Simulation summary

orthorhombic Ba7In4Ge9 [Fmm2, no. 42] / r2SCAN meta-GGA / volume 31 Å³ per atom
orthorhombic Ti3Cu2Zn3 [Immm, no. 71] / r2SCAN meta-GGA / volume 14 Å³ per atom
tetragonal Tl2TeBr2Cl4 [I4/m, no. 87] / r2SCAN+rVV10 / volume 29 Å³ per atom
orthorhombic Ti6CuGa5 [Cmmm, no. 65] / r2SCAN meta-GGA / volume 15 Å³ per atom
rhombohedral Mg6Cu7 [R-3m, no. 166] / r2SCAN meta-GGA / volume 15 Å³ per atom
BaCaZr2O6 [P4/mmm] / r2SCAN meta-GGA / volume 14 Å³ per atom
monoclinic Y3Au4In7 [C2/m, no. 12] / r2SCAN meta-GGA / volume 23 Å³ per atom
Zn2ScO2(PO4) [C2/c] / r2SCAN meta-GGA / volume 12 Å³ per atom
RbUBr5 [C2/c] / r2SCAN+U / volume 41 Å³ per atom
TiMoCrMn [F-43m] / r2SCAN meta-GGA / volume 13 Å³ per atom
Mg14FeVO16 [P4/mmm] / r2SCAN+U / volume 9 Å³ per atom
AgNiF4 [P21/c] / r2SCAN+U / volume 13 Å³ per atom
rhombohedral KU(PO4)2 [R-3, no. 148] / r2SCAN+U / volume 15 Å³ per atom
Ge2SbTe4 [C2/m] / r2SCAN+rVV10 / volume 30 Å³ per atom
trigonal Ba3ZnPu2O9 [P-3m1, no. 164] / r2SCAN+U / volume 15 Å³ per atom
orthorhombic La2RuCu [Amm2, no. 38] / r2SCAN meta-GGA / volume 24 Å³ per atom
monoclinic Cs3Dy2US6 [C2/m, no. 12] / r2SCAN+rVV10 / volume 29 Å³ per atom
RbTlCu2Cl4 [I222] / r2SCAN+rVV10 / volume 26 Å³ per atom
tetragonal PuFeC2 [P4/nmm, no. 129] / r2SCAN meta-GGA / volume 12 Å³ per atom
hexagonal Ti6Sn2As [P-62m, no. 189] / r2SCAN meta-GGA / volume 18 Å³ per atom
orthorhombic Mg2Ru5P3 [Cmc21, no. 36] / r2SCAN meta-GGA / volume 14 Å³ per atom
Pd8TeSe2 [C2/m] / r2SCAN meta-GGA / volume 17 Å³ per atom
Sr3Ca4Sn3N2 [Cmmm] / r2SCAN meta-GGA / volume 26 Å³ per atom
tetragonal CaMg6ZnO8 [P4/mmm, no. 123] / r2SCAN meta-GGA / volume 10 Å³ per atom